Computed values

Ca2MnO4 in I4/mmm; DFT-PBEsol (remark: not the ground state); electronic DOS in a window of about ±0.2 eV centered on the Fermi energy 0.192 states/eV per atom; spin polarisation of the electronic states near the Fermi level 98.96 %; largest single-site spin moment (m$_{max}$) 2.382 Bohr magnetons; vs measured: ordered moment 2 μB (tetragonal, for Mn, 4.2 K)
GeSiC in I-4m2, +3% biaxial strain in the (001) plane; DFT-PBEsol; electronic DOS in a window of about ±0.2 eV centered on the Fermi energy 0.142 states/eV per atom; energy difference ΔE with respect to the unstrained lattice 10.53 meV per atom; average in-plane normal stress (+ tensile, − compressive) 3.915 GPa
CaAuSb in P63mc, +2.4% biaxial strain in the (10-10) plane, other dimensions held; DFT-HSE06; electronic DOS in a window of about ±0.2 eV centered on the Fermi energy 0.021 states/eV per atom
PtNi$_3$Si$_2$ in P$\bar{6}$m2, #187; DFT-HSE06; electronic DOS in a window of about ±0.2 eV centered on the Fermi energy 0.337 states/eV per atom
ZrAl$_2$N in Cmmm, #65; MS-B86bl; electronic DOS in a window of about ±0.2 eV centered on the Fermi energy 0.491 states/eV per atom
Pt$_2$Au in Fd$\bar{3}$m, #227; r²SCAN+SOC; electronic DOS in a window of about ±0.2 eV centered on the Fermi energy 0.566 states/eV per atom
Ca$_2$TaCo$_4$Si$_3$ in P$\bar{4}$m2, #115, in the Ca$_2$TaIr$_4$Si$_3$ lattice; MS2; electronic DOS in a window of about ±0.2 eV centered on the Fermi energy 0.674 states/eV per atom
GdNiBi$_2$ in P4/nmm, #129; DFT-HSE06; electronic DOS in a window of about ±0.2 eV centered on the Fermi energy 0.416 states/eV per atom; spin polarisation of the electronic states near the Fermi level -4.88 %; largest single-site spin moment (m$_{max}$) 6.912 Bohr magnetons
CoV$_2$S$_6$ in C2/m, #12; r²SCAN+D3(BJ); electronic DOS in a window of about ±0.2 eV centered on the Fermi energy 0.638 states/eV per atom
Ba2TaNbO6 in P4/mmm; N12; electronic DOS in a window of about ±0.2 eV centered on the Fermi energy 0.262 states/eV per atom
ordered Sn$_{0.2}$Si$_{0.8}$ in I$\bar{4}$m2, #119, in the GeSi$_4$ lattice; DFT-PBEsol; electronic DOS in a window of about ±0.2 eV centered on the Fermi energy 0.044 states/eV per atom
Co$_3$Ni$_2$AgIn$_2$ in R3m, #160; BEEF-vdW; electronic DOS in a window of about ±0.2 eV centered on the Fermi energy 1.427 states/eV per atom; spin polarisation of the electronic states near the Fermi level -70.92 %; largest single-site spin moment (m$_{max}$) 1.488 Bohr magnetons
Y4AlBi5 in I4/m; DFT-PBEsol; electronic DOS in a window of about ±0.2 eV centered on the Fermi energy 0.403 states/eV per atom
rock-salt GaAs; DFT-HSE06; electronic DOS in a window of about ±0.2 eV centered on the Fermi energy 0.488 states/eV per atom; average Fermi velocity 9.985 10⁵ m/s
BaPb$_2$ in P6/mmm, #191; OFR2; electronic DOS in a window of about ±0.2 eV centered on the Fermi energy 0.611 states/eV per atom; average Fermi velocity 5.736 10⁵ m/s
ZrCrAl$_6$ in P4/mmm, #123; LDA (VWN); electronic DOS in a window of about ±0.2 eV centered on the Fermi energy 0.474 states/eV per atom; spin polarisation of the electronic states near the Fermi level 23.90 %; largest single-site spin moment (m$_{max}$) 1.618 Bohr magnetons
B$_4$NP$_2$Sb in Pmm2, #25; DFT-r2SCAN; electronic DOS in a window of about ±0.2 eV centered on the Fermi energy 0.040 states/eV per atom
Co$_3$Ni$_2$Cu$_2$ in R3m, #160, under 9 GPa pressure; DFT (LDA); electronic DOS in a window of about ±0.2 eV centered on the Fermi energy 0.940 states/eV per atom; spin polarisation of the electronic states near the Fermi level -61.32 %; largest single-site spin moment (m$_{max}$) 1.537 Bohr magnetons
Ag$_3$Ir$_2$Co$_5$ in P3m1, #156; DFT-PBEsol; electronic DOS in a window of about ±0.2 eV centered on the Fermi energy 0.989 states/eV per atom; spin polarisation of the electronic states near the Fermi level -22.51 %; largest single-site spin moment (m$_{max}$) 1.708 Bohr magnetons
MgCdCo2Ni2In2 in P-4m2, at 8 GPa; DFT-r2SCAN; electronic DOS in a window of about ±0.2 eV centered on the Fermi energy 0.482 states/eV per atom; spin polarisation of the electronic states near the Fermi level -22.19 %; largest single-site spin moment (m$_{max}$) 1.408 Bohr magnetons
shandite-type Ni$_3$In$_2$Se$_2$; vdW-DF-cx; electronic DOS in a window of about ±0.2 eV centered on the Fermi energy 0.576 states/eV per atom
PtCoO$_2$ delafossite, ε = -3% along [1$\bar{1}$00], all other strain components zero; r²SCAN+SOC; electronic DOS in a window of about ±0.2 eV centered on the Fermi energy 0.116 states/eV per atom
Ta4VCr5 in P4/mmm; DFT-HSE06; electronic DOS in a window of about ±0.2 eV centered on the Fermi energy 0.824 states/eV per atom
Ga$_3$Al$_2$N$_4$Sb in Cm, #8, under biaxial strain of +2% in the (001) plane; DFT-r2SCAN; electronic DOS in a window of about ±0.2 eV centered on the Fermi energy 0.184 states/eV per atom